Computed values

crystal & space group & experiment & functional & result \\
\hline
Pb$_{2}$CSn & P-4m2 & - & GGA-PBEsol & computed E$_{gap}$ 0.0 eV \\
hcp Hf & - & - & r²SCAN+SOC & N(E) within ~0.4 eV of E$_{F}$ 0.798 states/eV per atom \\
Ti3AlC & Pm-3m & - & GGA-PBEsol & computed E$_{gap}$ 0.0 eV \\
Pd & Fm-3m & plasma energy 6.5 eV (crystalline, Drude range up to 0.16 eV, damping 0.16 eV, optical) & r²SCAN & ħω_p (directional average) 7.277 eV; direction-averaged ρλ 4.475 10⁻¹⁶ Ω m² \\